Computed values

We ran PBE on a 2D sheet of InSbSeTe2 (remark: doubtful) and found that its VBM depth below vacuum is 4.9 eV.
When A15 CoV3 is calculated with PBEsol, the a is 4.590 Å, the mass per unit volume is 7.271 g/cm3 and the average nearest-neighbor distance is 2.363 Å. When it is measured, a = 4.675 Å (cubic).
We ran PBE on ordered Hg0.5Zn0.5S [No. 8] and found that its formation energy from the elements is -0.5 eV per atom.
We ran rVV10 on WMo3O12 [Pm] and found that its hole conductivity effective mass (directional harmonic mean) is 1.770 m_0.
When wurtzite AlAs [P63mc] (+1.5% uniaxial strain along [1-100], other dimensions held) is calculated with LDA, the ε_s is 12. Experiment gives unstrained AlAs (zincblende, F-43m) a static permittivity of 10.06.
We ran PBE on GaMgO4Sc [No. 160] (+4.5% uniaxial deformation along [0001], cell otherwise fixed) and found that its E(ε) − E(0) is 15.29 meV per atom and its uniaxial stress σ (positive in tension) is 9.306 GPa.
We ran HSE06@PBE on AlO6Pb2Ta [No. 25] and found that its computed energy gap is 3.0 eV.
When PbGeSi4N8 [F-43m] is calculated with GFN1-xTB (tight binding) (remark: without LO-TO splitting), the top zone-centre optical mode is 804 cm⁻¹.
We ran PBEsol on ordered Sn0.2Si0.8C [No. 156] (biaxially strained by +1.6% in the (0001) plane, cell otherwise fixed) and found that its average nearest-neighbor distance is 1.910 Å, its shortest bond length from Sn to its first coordination sphere is 2.069 Å and its longest Sn bond length in the first coordination shell is 2.202 Å.
We ran HSE06@PBE on Ca3N4SrZn2 [No. 38] (under biaxial strain of +0.75% in the (001) plane) and found that its computed minimum direct band gap is 1.846 eV.
When CNZr2 [No. 123] (P4/mmm ordered phase, 67% dissimilar pairs) is calculated with PBE, the mass per unit volume is 6.883 g/cm3 and the average nearest-neighbor distance is 2.322 Å.
We ran PBEsol on MnCd2Al [Fm-3m] (remark: without LO-TO splitting) and found that its top zone-centre optical mode is 204 cm⁻¹.
We ran PBE on AuCu2 [No. 139] and found that its density of electronic states g(E) within roughly 0.2 eV on either side of the Fermi level is 0.303 states/eV per atom and its mean Fermi velocity ⟨v_F⟩ is 10.42 10⁵ m/s.
We ran PET-OMat-S (machine-learned potential) on CoFeMn2 [No. 225] and found that its average volume per atom is 11 Å³ per atom.
When natisite-type lithium titanosilicate (under biaxial strain of -0.75% in the (001) plane) is calculated with PET-OMat-S (machine-learned potential), the average volume per atom is 10 Å³ per atom.
When zinc-blende gallium monophosphide [No. 216] is calculated with LDA, the computed energy gap is 1.4 eV. In the lab, it shows a band gap of 2.26 eV (cubic, 300 K).